Formula; Space group; observed; Method; Remark; Heat of formation [eV atom⁻¹]
trigonal Ta2VWC2; No. 156; -; DFT (r2SCAN); -; -0.52
tetragonal WGeSi; No. 107; -; AM05; -; -0.22
rhombohedral potassium azide (KN3); No. 166; KN3 (I4/mcm): formation enthalpy -0.33 kcal/mol; AM05; -; -0.17
rhombohedral HfWMoC2; No. 160; -; r2SCAN+SOC; doubtful: it includes the strain energy of another functional's geometry; -0.24
rhombohedral PbMgSe2; No. 166; -; PET-OMat-S (machine-learned potential); -; -0.87
CsSnP; P4/nmm; -; RPBE; doubtful: it includes the strain energy of another functional's geometry; -0.19
tetragonal ZrTaCN; No. 123; -; DFT-PBE; -; -1.02
cubic RhIn3; No. 221; -; PET-OMAD-S (machine-learned potential); -; 0.00
tetragonal IrCuGa2; No. 123; -; DFT-PBE; doubtful: it includes the strain energy of another functional's geometry; -0.15
trigonal AuPd2In; No. 164; -; DFT-PBEsol; -; -0.20
trigonal NbVB; No. 156; -; SCAN; -; -0.23
TiCuAl2; P4/mmm; -; MACE-MPA-0 (machine-learned potential); -; -0.38
tetragonal RuCuAl2; No. 123; -; DFT (LDA); -; -0.51
rhombohedral Ta2NbN3; No. 155; -; DFT-PBEsol; -; -1.37
orthorhombic ZrTiN; No. 31; -; PET-OMat-S (machine-learned potential); -; -1.28
rhombohedral Li5Sn2; No. 166; formation enthalpy -282 kJ/mol, or -0.417 eV/atom (δ); DFT-PBEsol; -; -0.43